Simulation summary

| formula | space group | case | method | result | observed |
|---|---|---|---|---|---|
| rhombohedral potassium niobate | R3m | uniaxial strain ε = +1.5% along [11̄00] | PBEsol | static dielectric constant 66.0 | unstrained KNbO3 (perovskite, Amm2): static permittivity = 700 (298 K) |
| wurtzite ZnS | P63mc | -2.4% uniaxial strain along [11-20] | PBEsol | lowest optical phonon at the zone centre (negative if imaginary) 69.27 cm⁻¹; mean lattice thermal conductivity at 300 K 40.65 W/(m K); lattice thermal conductivity across the c axis at 300 K 40.30 W/(m K); lattice thermal conductivity along the c axis at 300 K 41.35 W/(m K); mean lattice thermal conductivity at 300 K with a single isotope of each element 46.47 W/(m K) | unstrained ZnS (phase not stated): thermal conductivity = 0.26 W/(cm K), or 26 W/(m K) (300 K), thermal conductivity = 27 W/(m K) (polycrystal, CVD, multispectral grade); unstrained ZnS (wurtzite, P63mc): thermal conductivity = 27 W/(m K) (in the basal plane) |
| BiSb3In4O12 | Pm | - | HSE06 | computed band gap 2.97 eV | - |
| PbCa₃S₄ | P4/mmm | - | r2SCAN | volume 24.1 Å³/atom | - |